triclinic Mn2O6SbSc in P1, triclinic; r²SCAN+U; cell volume per atom 12.2 Å³ per atom